First-principles data

SrMg2Hf2O7 in I4/mmm by r2SCAN -> ratio of bulk modulus to shear modulus 1.69, longitudinal sound velocity 6.58 km/s, sound velocity v_T (shear mode) 3.79 km/s, mean acoustic wave velocity 4.21 km/s, Θ_D 541 K, amorphous limit of the lattice thermal conductivity 1.5 W m-1 K-1
Fe1 O7 P2 Pb1 in P2_1/c by r2SCAN+U shifted to the HSE06 gap -> photon energy at which the direct absorption coefficient reaches 1 μm⁻¹ 4.47 eV, calculated offset of the absorption onset above the band gap 0.38 eV, photon energy at which the direct absorption coefficient reaches 10 μm⁻¹ 6.15 eV, direct absorption coefficient at 589 nm 0.00 per μm, ideal solar cell efficiency for a 0.5 μm thick absorber with direct absorption only 0.0 %